Calculations on Sn2SiGeO8 [Pmmm, no. 47] with PBEsol yield an electron effective mass m* of 0.22 m₀. Calculations on ScInO3 [R32, no. 155] with mBJ yield an electron effective mass m* of 0.49 m₀. Calculations on CdInAlO4 [R3m, no. 160] ((11-20)-plane biaxial strain: +1.6%, cell clamped out of plane) with revPBE+D3 yield an electron effective mass m* of 0.22 m₀. With r²SCAN+D3(BJ), we obtain for CdZn2S2Te [Imm2, no. 44] (constrained to the MgZn2S2Te lattice) an electron effective mass m* of 0.14 m₀. With PBE, we obtain for SnSiO4 [P2, no. 3] (biaxially strained by +2% in the (001) plane) an electron effective mass m* of 0.54 m₀. With r²SCAN, we obtain for WTeO6 [P4cc, no. 103] an electron effective mass m* of 0.33 m₀. Calculations on Li2CdGeO4 [C2/m] with PBE+D3(BJ) yield an electron effective mass m* of 0.35 m₀. Calculations on beta-Cu2HgI4 [I-42m] (+2.4% biaxial strain in the (100) plane, other dimensions held) with GFN1-xTB (tight binding) yield an electron effective mass m* of 0.28 m₀. With r²SCAN, we obtain for hexagonal gadolinium oxide (biaxially strained by +2% in the (0001) plane) an electron effective mass m* of 0.78 m₀. With LDA, we obtain for α-tin selenide [Pnma, no. 62] an electron effective mass m* of 0.14 m₀. With PBE, we obtain for HfZrGe2O8 [I-4, no. 82] (biaxially strained by +0.8% in the (001) plane) an electron effective mass m* of 0.78 m₀. With PBE+D3(BJ), we obtain for Al2PAs [R3m, no. 160] an electron effective mass m* of 0.33 m₀. Calculations on BaCaTi2O6 [P-6m2] with PBE yield an electron effective mass m* of 0.86 m₀. Calculations on LiZnPO4 (lithium zinc phosphate) [I-4, no. 82] (-1% axial strain in the [001] direction) with PBEsol yield an electron effective mass m* of 0.53 m₀. With PBE, we obtain for La4N3F3 [P2/m, no. 10] an electron effective mass m* of 0.62 m₀. Calculations on La3YO6 [Pm] (-1.5% biaxial strain in the (001) plane) with SCAN yield an electron effective mass m* of 1.21 m₀.